Simulation summary

Q: What does HSE give for Ru_Zr in baddeleyite (zirconia) (charge +1, spin 3/2, about C1 symmetry, nucleus: Zr with 7 O at 2.04 to 2.25 Å, 3.2 Å from the atom with the most spin) (remark: hardly checked against measurements for such a metal; the isotropic part lacks core polarization)?
A: The axial ⁹¹Zr hyperfine coupling b (A∥ = a + 2b) is -0.98 MHz.